Calculated properties

- undercoordinated Si atom with three C neighbours near the interface of 4H-SiC/SiO₂ on the polar faces of the 4H-SiC, 0.8 Å into the 4H-SiC from interface 1, the Si face, (0001), of 4H-SiC against SiO2, total charge -1, reaction: Si-H + H in a bond of the channel → bare Si + H2: r²SCAN (remark: one path at one site in one model; the bonds that change differ from those named; an end point may not be fully relaxed; more than one step, with one saddle converged; the same calculation in HSE06 missed its lab check) energy of the transition state relative to the neutral dangling bond alone, H2 in the gas and an electron at the conduction edge of 4H-SiC 1.08 eV